## Pb$_{4}$CdSTe$_{4}$ (R3m)
PBE0 results
V/N: 31 Å3/atom

## Sb$_{3}$GaSeS$_{3}$Te$_{2}$ (Cm)
HSE06+D3(BJ) results
remark: doubtful: it includes the strain energy of another functional's geometry
alloy formation enthalpy from the Cm parent compounds Sb$_{3}$GaSe$_{4}$Te$_{2}$ and Sb$_{3}$GaS$_{4}$Te$_{2}$: -1.307 meV/atom

## PGaSO$_{6}$ (P312)
DFT (r2SCAN) results
remark: doubtful
direction-averaged optical dielectric constant: 6.716
directionally averaged long-wavelength refractive index: 2.592

## TaFePtPd (I-4m2), biaxial ε$_{∥}$ = -1%, (001) plane
EAM (force field) results
remark: doubtful: it relaxed to a cell whose proportions differ from the given one's by over 8%
strain energy E$_{s}$: 0.931 meV/atom
average in-plane stress (tensile positive): -1.052 GPa

## ScLa$_{2}$Al$_{2}$ (Cmmm)
mBEEF results
remark: doubtful: it relaxed to a cell whose proportions differ from the given one's by over 8%
ΔE$_{f}$: -0.3 eV per atom

## Ni3NCl2I (Pm)
PBEsol+SOC results
near-Fermi-level density of states (DOS, window half-width ≈ 0.2 eV): 0.508 states/eV per atom
max. atomic spin moment m$_{s}$: 0.803 μ_B
maximum absolute site-resolved orbital moment m$_{orb}$: 0.078 μ_B

## Nb10GaGe (C2/m)
DFT (r2SCAN) results
V/N: 17 Å3/atom

## Mg3ZnO4 (Pmm2), +1.5% biaxial strain in the (001) plane
Hartree-Fock results
theoretical electronic band gap: 12.1 eV